DFT-PBEsol predicts that monoclinic Ba₂Bi₂O₂Se₃ in C2/m, #12 (+1.5% uniaxial strain along [010]) has a hole effective mass mh* harmonically averaged over directions of 0.448 m_e, a total energy per atom referenced to zero strain of 1.196 meV per atom and a uniaxial stress (+ tensile, − compressive) of 1.029 GPa.